DFT results

We ran RPBE//rev-vdW-DF2 on the surface reaction SiHCH3_ads → CH3_ads + SiH_ads over Mo(110) and found that its activation energy from the adsorbed reactant is 1.27 eV.
When the reaction CoO(Cp)* → CoO* + (Cp)* on Co(0001) is calculated with rev-vdW-DF2 (remark: this method missed its lab check; the saddle has no imaginary mode on a rigid slab; the barrier may be far too high, as the path may not begin at the reactant's lowest pose), the activation energy from the adsorbed reactant is 0.78 eV.
When the reaction Ru(cyclo[C(CHCH3)CHCHCHCH])(dmpd)* → Ru(dmpd)* + cyclo[C(CHCH3)CHCHCHCH]* on Ru(0001) (dmpd: 2,4-dimethylpentadienyl) is calculated with rev-vdW-DF2 (remark: this method missed its lab check; the barrier may be far too high, as the path may not begin at the reactant's lowest pose), the activation energy from the adsorbed reactant is 0.76 eV.
When the reaction CH3* → CH2* + H* on N/Ti-terminated TiN(100) is calculated with RPBE//rev-vdW-DF2 (remark: a much lower path may exist), the activation energy from the adsorbed reactant is 2.42 eV.
When the reaction Mo((CH3)3CN)2(N(CH3)2)2(NH2)* → Mo((CH3)3CN)2(N(CH3)2)(NH2)* + N(CH3)2* on Mo/N-terminated β-Mo2N(001) is calculated with RPBE//rev-vdW-DF2, the activation energy from the adsorbed reactant is 0.11 eV.
When N2H4* → 2 NH2* on Ir(111) is calculated with r2SCAN+rVV10//rev-vdW-DF2 (remark: the same calculation in rev-vdW-DF2 missed its lab check), the activation energy from the adsorbed reactant is 0.32 eV and the transition-state energy relative to the gas-phase reactant is -1.67 eV.
We ran optB88-vdW//rev-vdW-DF2 on the reaction SiH3OCH(CH3)2* → CH3CH(CH3)O* + SiH3* on Si-terminated C49-TiSi2(021) (axes a < c < b) (remark: the same calculation in rev-vdW-DF2 missed its lab check; DFT didn't follow the whole path) and found that its activation energy from the adsorbed reactant is 0.84 eV and its transition-state energy relative to the gas-phase reactant is 0.17 eV.
We ran optB88-vdW//rev-vdW-DF2 on CoSi2(110), Co/Si-terminated: cyclo[CH(SiH3)CHCHCHCH]* → cyclo[CH(SiH2)CHCHCHCH]* + H* (remark: the same calculation in rev-vdW-DF2 missed its lab check; it probably has a faster way to split; DFT didn't follow the whole path) and found that its activation energy from the adsorbed reactant is 0.18 eV and its transition-state energy relative to the gas-phase reactant is -1.19 eV.